Computed values

Formula & System & Functional & Remark & Activation barrier relative to the adsorbed state [eV] & Apparent activation barrier relative to the separated reactants [eV] & Reverse barrier height referenced to the adsorbed products [eV] \\
\hline
amorphous SiO$_{2}$ surface bearing 4.1 OH per square nanometre & etch step (*O)2Si(OH)2 + HF(g) + H2O(g) → (*O)SiF(OH)2 + *OH + H2O(g) (HF breaking the Si-O back bond, with H2O as the proton's relay), initial Si site coordination: 4 O at 1.60/1.63/1.64/1.64 Å, A$_{cell}$ = 1.45 nm² & ωB97M-V//r2SCAN+rVV10 & r2SCAN+rVV10 missed its lab check on barriers; one patch of a glass that a learned potential made; one site of one small amorphous model; the surface is metastable, as it has a lower form & 0.82 & -0.46 & 0.68 \\